LaAuSb2 [P4/nmm]
functional: LDA
incompressibility: 80 GPa